First-principles data

At the r²SCAN+SOC level, BiScBa2N6 (#123) (ε = +2.4% along [110], all other strain components zero) shows a near-Fermi-level density of states (DOS, window half-width ≈ 0.2 eV) of 1.089 states/eV per atom, a strain-induced change in total energy of 3.986 meV per atom and a uniaxial stress (tension positive) of 3.305 GPa.
According to PBEsol, ordered SrCuSn0.5Ge1.5 (#38) has a near-Fermi-level density of states (DOS, window half-width ≈ 0.2 eV) of 0.346 states/eV per atom, a Hill-averaged shear modulus GH of 34.75 GPa, a VRH Young's modulus of 88.24 GPa, a ν (Hill average) of 0.270, a vL (polycrystal) of 4.207 km/s and a transverse sound velocity vt of the polycrystalline aggregate of 2.363 km/s.
According to HSE06, Al3Ni2CoZr2Hf (#38) (+1% isotropic strain within the (001) plane) has a near-Fermi-level density of states (DOS, window half-width ≈ 0.2 eV) of 0.467 states/eV per atom, a strain-induced change in total energy of 1.965 meV per atom and an average in-plane stress (tensile positive) of 2.049 GPa.
At the HSE06 level, Cu3IrMg4 (#123) shows a near-Fermi-level density of states (DOS, window half-width ≈ 0.2 eV) of 0.306 states/eV per atom.
According to r²SCAN+SOC, Au2Mn (I4/mmm) has a near-Fermi-level density of states (DOS, window half-width ≈ 0.2 eV) of 0.327 states/eV per atom, a maximum atom-resolved spin moment of 4.114 μ_B and a largest magnitude of the atomic orbital moment μL of 0.011 μ_B. Experiment gives it an ordered moment of 3 μB (CaC2 type, for Mn).
At the r2SCAN level, Si7C (#6) shows a near-Fermi-level density of states (DOS, window half-width ≈ 0.2 eV) of 0.051 states/eV per atom.
At the optPBE-vdW level, PdLaLi (#189) shows a near-Fermi-level density of states (DOS, window half-width ≈ 0.2 eV) of 0.603 states/eV per atom.
At the LDA level, Mo4Ti5 (#164) shows a near-Fermi-level density of states (DOS, window half-width ≈ 0.2 eV) of 1.195 states/eV per atom.
According to r²SCAN-L, Ti2TaW6 (C2/m) has a near-Fermi-level density of states (DOS, window half-width ≈ 0.2 eV) of 0.854 states/eV per atom.
According to r2SCAN, Ru3Mo2W3 (#6) (at 10 GPa) has a near-Fermi-level density of states (DOS, window half-width ≈ 0.2 eV) of 0.918 states/eV per atom.
According to HSE06+D3(BJ), VSb2S6 (#146) has a near-Fermi-level density of states (DOS, window half-width ≈ 0.2 eV) of 0.291 states/eV per atom.
At the r²SCAN+rVV10 level, barium iron tantalate (Ba2FeTaO6) (#123) (+1.6% isotropic strain within the (001) plane) (remark: not the ground state) shows a near-Fermi-level density of states (DOS, window half-width ≈ 0.2 eV) of 0.128 states/eV per atom, a spin polarisation of the electronic states near the Fermi level of -65.36 % and a maximum atom-resolved spin moment of 4.080 μ_B.